First-principles data

Calculations on beta-manganese(IV) oxide [P4_2/mnm, no. 136] with r²SCAN+U yield a net magnetization μ₀M with unconstrained spin directions of 0.00 T and a stabilization energy of the lowest collinear or noncollinear state relative to the ferromagnet of 32 meV per magnetic atom.